DFT results

bond scission in SiBrN(CH3)2* yielding SiN(CH3)2* + Br* on Si-terminated HfSi(210) (axes chosen so that b < c < a) | rev-vdW-DF2 | Si-Br distance in the transition state (breaking bond) 2.89 Å | magnitude of the transition state's imaginary frequency (rigid slab) 62 cm-1 | net Bader charge on the adsorbate in the transition state -0.76 e | zero-point correction to the forward barrier -0.01 eV